amorphous 2:1:2 indium-gallium-zinc oxide, H atom (of a hydroxyl; nearest O at 0.973 and 2.07 Å; its O has Zn at 1.94 Å (which has 4 O), Zn at 2.03 Å (4 O), In at 2.43 Å (6 O)) at interstitial H (charge -1; as a hydroxyl; nearest metals Zn at 2.3 Å, In at 2.5 Å, Zn at 2.5 Å, In at 2.6 Å and Ga at 2.7 Å) / HSE06 on r2SCAN geometries (remark: such values missed their lab check, which had only other elements; a learned potential made the glass; it may ionize in a larger cell; metals trap two of the electrons, and in HSE06 such forms are almost never as stable as charge +1; includes a lasting rearrangement of the glass) / ²H quadrupole coupling C_Q (eQV_zz/h) 0.268 MHz / quadrupole asymmetry parameter η 0.01
amorphous InGaZnO4, H atom (neighbours Ga at 1.64 Å (which has 3 O), Zn at 1.86 Å (2 O); nearest O at 2.53 and 2.73 Å) at an O vacancy holding one H (charge -1; as H on metal; the missing O was bonded to 1 In, 2 Ga and 1 Zn; nearest metals Zn at 1.8 Å, Ga at 2.2 Å, Ga at 2.4 Å, In at 2.5 Å and Ga at 2.9 Å) / LAK on r2SCAN geometries (remark: such values missed their lab check, which had only other elements; a learned potential made the glass; it may ionize in a larger cell; metals trap two of the electrons, and in HSE06 such forms are almost never as stable as charge +1; includes a lasting rearrangement of the glass) / ²H quadrupole coupling C_Q (eQV_zz/h) 0.053 MHz / quadrupole asymmetry parameter η 0.32